Computed values

Formula & Space group & System & Functional & Remark & Result \\
\hline
the gas-phase dissociative electron attachment e⁻ + HOF → OH⁻ + F & - & - & CCSD(T)//ωB97X-D3(BJ) & not checked against measurements & thermochemical onset at 0 K 0.21 eV \\
amorphous In2O3 & - & H atom (neighbours In at 1.80 Å (which has 4 O); nearest O at 2.85 and 2.94 Å) at an O vacancy holding one H (charge 0; as H on metal; the missing O was bonded to 3 In; nearest metals In at 2.1 Å, In at 2.5 Å, In at 2.5 Å, In at 3.3 Å and In at 3.6 Å) & LAK on r2SCAN geometries & a learned potential made the glass; it may ionize in a larger cell; this form is never the stable one in HSE06 & s-like net spin within the atom's PAW radius 0.008 electrons \\
single Au atom on freestanding monolayer 1H-MoSe2 with a V_Mo defect & - & - & r2SCAN+rVV10 & not checked against measurements; leaving the opening costs more & through-plane migration barrier across the sheet from the landing site 0.01 eV \\
amorphous Ga2O3 & - & Ga atom (bonded to 4 O; 3.09 Å from the defect) at interstitial H (charge +1; as a hydroxyl; nearest metals Ga at 2.4 Å, Ga at 2.5 Å, Ga at 2.7 Å, Ga at 3.1 Å and Ga at 3.3 Å) & LAK on r2SCAN geometries & such values missed their lab check; a learned potential made the glass; includes a lasting rearrangement of the glass & NQCC C_Q for Ga-71 29.1 MHz \\
e + MoOCl3 → O + MoCl3+ + 2e (dissociative ionization, gas phase) & - & - & PBE0-D3(BJ)//ωB97X-D3(BJ) & not checked against measurements & thermochemical onset at 0 K 14.80 eV \\
removal of one bromine atom from an isolated GeClBr3 molecule to leave GeClBr2 & - & - & B2GP-PLYP-D3(BJ)//ωB97X-D3(BJ) & not checked against measurements & BDE(0 K) 3.11 eV \\
the reaction MoOI4* → MoI4* + O* on Mo(321) & - & - & r2SCAN+rVV10//rev-vdW-DF2 & this method puts whole depositions too far uphill & reaction energy with each species adsorbed separately -0.30 eV \\
free-standing 1T-HfS2 monolayer with F at the S site & - & - & HSE06 hybrid DFT & depends on the cell's size; not checked against measurements & formation energy of the neutral defect, referenced to F2 gas and α-S -1.66 eV \\
a-HfAl2O5 & - & reaction Al-O + HF → Al-F + H-O of one molecule with one Al-O bond, one 1.88 Å bond screened for low product energy, nearest neighbours 6 O for the attacked Al and 3 Al for the leaving O, whose remaining bonds lie 89° and 120° from this one & PBE0-D3(BJ) on r2SCAN+rVV10 geometries & a learned potential made the glass; the molecule falls apart with no barrier & calculated Eg(Γ) of the product cell 6.67 eV \\
a-In–Ga–Zn–O with cation ratio In:Ga:Zn = 5:1:3 & - & O atom (bonded to 2 In and 2 Zn; 3.17 Å from the defect) at interstitial H (charge -1; as H on metal; nearest metals Zn at 1.7 Å, In at 1.9 Å, In at 2.9 Å, Zn at 3.1 Å and In at 3.5 Å) & r2SCAN meta-GGA & not checked against measurements; a learned potential made the glass; usually not the lowest form at this charge; includes a lasting rearrangement of the glass; without the cell's charged background, about 0.2 eV higher per unit of positive charge; with the core hole its sign may differ & initial-state oxygen 1s core-electron binding energy minus its mean value in the film without defects -0.05 eV; initial-state O 1s core-level binding energy shift relative to the same atom in the defect-free structure 0.26 eV \\
low-density amorphous InGaZnO4 (5.24 g/cm³) & - & Ga atom (bonded to 4 O; 3.47 Å from the defect) at an O vacancy holding one H (charge +1; as H on metal; the missing O was bonded to 2 In and 2 Zn; nearest metals In at 2.2 Å, Zn at 2.3 Å, Zn at 3.2 Å, In at 3.3 Å and Ga at 3.5 Å) & r2SCAN meta-GGA & not checked against measurements; a learned potential made the glass; includes a lasting rearrangement of the glass; without the cell's charged background, about 0.2 eV higher per unit of positive charge; with the core hole its sign may differ & initial-state gallium 1s core-electron binding energy minus its mean value in the film without defects 0.12 eV; initial-state Ga 1s core-level binding energy shift relative to the same atom in the defect-free structure -0.24 eV \\
tungsten & Im-3m & exchange of a solute V atom with a neighboring W vacancy, migration path of 2.74 Å, initial-to-final site vector (0.5, 0.5, 0.5) in crystal coordinates & LAK + a wind-force scattering model & the same calculation in r2SCAN missed its lab check; the calculated sign isn't robust; its sign is often wrong in transition metals & electron-wind coefficient K = Z*_wind ρ for current along the jump (negative for a push along the electron flow) 6 μΩ cm \\
gas-phase dissociative ionization e⁻ + Ga(O)Me → GaMe + O⁺ + 2 e⁻ & - & - & r2SCAN-D4//ωB97X-D3(BJ) & not checked against measurements & thermochemical onset at 0 K 18.28 eV \\
electron-attachment-induced fragmentation of vapor-phase IrCl(OH) into Ir(OH)⁻ and neutral Cl & - & - & B2GP-PLYP-D3(BJ)//ωB97X-D3(BJ) & not checked against measurements; a ground state's spin is unsure & thermochemical onset at 0 K 2.71 eV \\
In-Ga-O in the amorphous phase (In:Ga at. ratio 3:1) & - & O atom (bonded to 3 In; to 4 In without the defect; 3.52 Å from the defect) at interstitial H (charge -1; as H on metal; nearest metals In at 1.9 Å, In at 2.0 Å, Ga at 3.0 Å, In at 3.1 Å and In at 3.4 Å) & r2SCAN meta-GGA & not checked against measurements; a learned potential made the glass; usually not the lowest form at this charge; includes a lasting rearrangement of the glass; without the cell's charged background, about 0.2 eV higher per unit of positive charge; with the core hole its sign may differ & initial-state oxygen 1s core-electron binding energy minus its mean value in the film without defects -0.07 eV; initial-state O 1s core-level binding energy shift relative to the same atom in the defect-free structure 0.12 eV \\
substitutional Ge impurity at a lattice site 2.5 Å beneath the (110) surface of Cu & - & - & r2SCAN+rVV10 on rescaled rev-vdW-DF2 geometries & the same calculation in rev-vdW-DF2 missed its lab check on pure metals & substitution energy of Ge for Cu relative to bulk Ge and bulk Cu 0.06 eV; energy of the impurity at this site relative to the same kind of site 3.7 Å deep (negative means more stable here) 0.03 eV \\
gaseous SH(NMe2) & - & name: (dimethylamido)hydridosulfur & ωB97M-V//ωB97X-D3(BJ) & - & energy of the optimised cation relative to the vertically ionised molecule -1.32 eV \\
wurtzite AlN with O on 6.25% of the anion sites and compensating vacancies on 2.08% of the cation sites & - & (0001) film at 0% biaxial strain, Al47N45O3 cell & DFT-LDA & the same calculation in r2SCAN+rVV10 missed its lab check & electromechanical coupling coefficient k_t² 8.0 % \\
gas-phase dissociative electron attachment e⁻ + CoMe(CO)3 → Co(CO)3 + CH3⁻ & - & - & ωB97M-V//ωB97X-D3(BJ) & not checked against measurements; the double hybrid and the other functionals disagree; a ground state's spin is unsure & thermochemical onset at 0 K 1.55 eV \\
α-quartz SiO2 & P3221 & C on O's site next to interstitial H, net spin 0 μB at charge +1 and 1 μB at charge 0 & HISS + one-dimensional multiphonon theory with HSE06 coupling & such values missed their lab check badly, and real capture can be far faster & direct NMP hole capture cross section, 300 K, charge state 0 1.6e-18 cm² \\
hydroxylated m-ZrO2(-111) surface (4.5 bridging OH/nm²) & - & reaction OH* + EtOH → OEt* + H2O (EtOH = ethanol), 1.33 nm² periodic slab model & optB88-vdW//r2SCAN+rVV10 & not checked against measurements & reaction energy with the products still adsorbed, referenced to the separated reactants -1.39 eV; overall energy change of reaction from isolated reactants to isolated products -0.17 eV; desorption energy E_des of the gas-phase product 1.22 eV \\
wurtzite AlN alloyed with La at 16.7% of the cation sites & - & (0001) thin film, in-plane biaxial strain +3%, one Al40La8N48 quasirandom supercell, homogeneous ferroelectric switching along the path through the planar h-BN-like configuration & DFT (PBEsol) & the same calculation in r2SCAN+rVV10 missed its lab check; real films switch at far lower fields & forward intrinsic coercive field (maximum-slope estimate from the switching path) 22.4 MV/cm; intrinsic Ec from the steepest slope of the path (backward) 21.7 MV/cm \\
reaction Ru(C2H5)Cp(CO)2* + O* → Ru(CH3CH)Cp(CO)2* + OH* on Ru(0001) precovered with 5.0 O per nm² & - & periodic surface cell of 1.59 square nanometres & harmonic transition-state theory on optB88-vdW//rev-vdW-DF2 & the same calculation in rev-vdW-DF2 missed its lab check on clean surfaces' barriers; may be too fast, as any rise to the separated fragments isn't counted & base-10 logarithm of the per-site forward rate constant in s⁻¹ at 200 °C and unit coverages 1.6; base-10 logarithm of the per-site forward rate constant in s⁻¹ at 300 °C and unit coverages 3.5; base-10 logarithm of the per-site forward rate constant in s⁻¹ at 400 °C and unit coverages 4.9 \\
wurtzite Ga0.75Sc0.25N alloyed with Lu at 2.08% of the cation sites & - & zero pressure, single Ga35Sc12LuN48 SQS realization, uniform (no nucleation or domain walls) switching through the layered hexagonal structure & DFT-LDA & the same calculation in r2SCAN+rVV10 missed its lab check; real films switch at far lower fields & forward intrinsic coercive field (maximum-slope estimate from the switching path) 23.2 MV/cm; intrinsic Ec from the steepest slope of the path (backward) 23.0 MV/cm \\